DFT results

We ran r2SCAN on CuAg in P4/nmm and found that its ΔEf is 0.08 eV/atom. We ran PBEsol on Tl2MoCl6 in Fm-3m and found that its density of electronic states g(E) within roughly 0.2 eV on either side of the Fermi level is 0.572 states/eV per atom, its spin polarization around the Fermi energy is 100 % and its maximum atom-resolved spin moment is 1.595 μ_B. When MgS in F-43m is calculated with HSE06, the computed electronic band gap is 4.57 eV. When Ga2In2AsSb3 in R3m is calculated with PBEsol (remark: without LO-TO splitting), the highest optical phonon frequency at Γ is 213 cm^-1. We ran r2SCAN on Nb5Zn in Cmmm and found that its theoretical density is 8.448 g/cm³, its ⟨dNN⟩ is 2.798 angstrom, its lattice parameter a is 4.500 angstrom, its lattice parameter b is 13.50 angstrom, its cell length c is 3.430 angstrom and its mean Nb–neighbor distance (8 nearest neighbors) is 2.828 angstrom. We ran PET-OMAD-S (machine-learned potential) on ordered Y2S2.5Te0.5 in C2/m and found that its ΔEf is -1.93 eV/atom. When Sc3O4Br in P4/mmm is calculated with MACE-MPA-0 (machine-learned potential), the frequency of the lowest Γ-point optical mode (negative values denote imaginary frequencies) is -53.54 cm^-1. We ran HSE06 on Sr2Cu in Fm-3m (on the lattice of Sr2Rh) (remark: doubtful: the average over energy may be far from the value at the Fermi level itself, and can even change the other way) and found that its density of electronic states g(E) within roughly 0.2 eV on either side of the Fermi level is 0.747 states/eV per atom.